{"compound": "Mn3FeNi2Al6", "space_group": "Cmmm", "method": "PBEsol", "cell volume per atom [A^3/atom]": 12.1}
{"compound": "SbRuO3", "space_group": "No. 161", "method": "PBEsol", "cell volume per atom [A^3/atom]": 11.3}
{"compound": "Ta2WB6", "space_group": "No. 166", "method": "r²SCAN", "cell volume per atom [A^3/atom]": 9.0}
{"compound": "Zr2TiFe3", "space_group": "No. 166", "method": "PET-OMat-S (machine-learned potential)", "cell volume per atom [A^3/atom]": 15.3}